First-principles data

Task: estimate the DFT-r2SCAN result for SrSnC [P6₃/mmc, hexagonal].
Answer: heat of formation -0.29 eV/atom

Q: What does DFT-r2SCAN give for SrMo2O5 [C2/m]?
A: The heat of formation is -2.44 eV/atom.

Task: estimate the DFT-r2SCAN result for Y₇B [R-3m, rhombohedral].
Answer: heat of formation 0.03 eV/atom

Q: What does r²SCAN+rVV10 give for B₃AsO₆ [R3, rhombohedral]?
A: The heat of formation is -2.24 eV/atom.